First-principles data

Formula & Space group & Case & Method & Remark & Result \\
\hline
Fe$_3$Al & I4/mmm & germanium atom occupying an aluminum lattice site, sublattice concentration 1/8 & PBEsol+DMFT & - & highest long-lived on-site d-electron moment in the paramagnetic (PM) phase 2.243 μB; max. instantaneous d moment 2.553 μB \\
Li$_2$TlMnBr$_6$ & P-1 & neutral bromine monovacancy (site 2 of 3), 30-atom simulation cell & PBEsol+DMFT & - & highest long-lived on-site d-electron moment in the paramagnetic (PM) phase 4.794 μB; max. instantaneous d moment 4.814 μB \\
B2 TiRu & Pm-3m & Ni substituting for Ti, 1 in 16 & PBEsol+DMFT & - & highest long-lived on-site d-electron moment in the paramagnetic (PM) phase 0.523 μB; max. instantaneous d moment 1.558 μB \\
WMoRh2Co4 & Amm2 & neutral W vacancy, 32-atom cell & PBEsol+DMFT & - & highest long-lived on-site d-electron moment in the paramagnetic (PM) phase 0.538 μB; max. instantaneous d moment 1.793 μB \\
Ni$_5$GaAs & P4/mmm & - & PBEsol+DMFT & - & highest long-lived on-site d-electron moment in the paramagnetic (PM) phase 0.050 μB; max. instantaneous d moment 0.999 μB; quasi-particle mass in units of the bare band mass 1.366 \\
PtPdTe$_2$Se$_2$ & Pc & bromine atom occupying a tellurium lattice site (next to 1 Pd, 2 Pt and 1 Se), sublattice concentration 1/8 & PBEsol+DMFT & - & highest long-lived on-site d-electron moment in the paramagnetic (PM) phase 0.052 μB; max. instantaneous d moment 0.824 μB \\
TiMn$_2$Pt & P4/mmm & zirconium atom occupying a titanium lattice site, sublattice concentration 1/8 & PBEsol+DMFT & - & highest long-lived on-site d-electron moment in the paramagnetic (PM) phase 3.101 μB; max. instantaneous d moment 3.374 μB \\
VSn$_3$S$_4$Te$_4$ & P3m1 & antimony atom occupying a sulfur lattice site (site 4 of 4), sublattice concentration 1/12 & PBEsol+DMFT & doubtful: the cells may differ in a second way, such as a distortion that only some of them made, so their differences needn't come from the stated change & highest long-lived on-site d-electron moment in the paramagnetic (PM) phase 1.481 μB; max. instantaneous d moment 2.294 μB \\
Mn$_2$CuAs$_2$O$_8$ & P-1 & - & PBEsol+DMFT & - & highest long-lived on-site d-electron moment in the paramagnetic (PM) phase 4.849 μB; max. instantaneous d moment 4.864 μB \\
RuCu3O6 & R-3 & - & PBEsol+DMFT & - & highest long-lived on-site d-electron moment in the paramagnetic (PM) phase 1.625 μB; max. instantaneous d moment 2.250 μB \\
CaRh$_2$Si$_2$ & I4/mmm & (100) slab, 4.0 Å thick & PBEsol+DMFT & - & highest long-lived on-site d-electron moment in the paramagnetic (PM) phase 0.041 μB; max. instantaneous d moment 1.092 μB; quasi-particle mass in units of the bare band mass 1.050 \\
V2Pt & Fmmm & (001) surface, 5.9 Å film & PBEsol+DMFT & - & highest long-lived on-site d-electron moment in the paramagnetic (PM) phase 1.132 μB; max. instantaneous d moment 2.306 μB; quasi-particle mass in units of the bare band mass 2.096 \\
monoclinic Ga$_2$Se$_3$ & - & chromium atom occupying a gallium lattice site (site 2 of 2), sublattice concentration 1/12 & PBEsol+DMFT & - & highest long-lived on-site d-electron moment in the paramagnetic (PM) phase 3.313 μB; max. instantaneous d moment 3.508 μB \\
Zr$_6$FeZn & C2/m & - & PBEsol+DMFT & - & highest long-lived on-site d-electron moment in the paramagnetic (PM) phase 0.897 μB; max. instantaneous d moment 1.917 μB \\
YZrCo$_2$ & P4/mmm & tungsten atom occupying a zirconium lattice site, sublattice concentration 1/8 & PBEsol+DMFT & - & highest long-lived on-site d-electron moment in the paramagnetic (PM) phase 0.538 μB; max. instantaneous d moment 1.518 μB \\
TaMnB4 & P6/mmm & Co substituting for Mn, 1 in 8 & PBEsol+DMFT & - & highest long-lived on-site d-electron moment in the paramagnetic (PM) phase 1.578 μB; max. instantaneous d moment 2.356 μB \\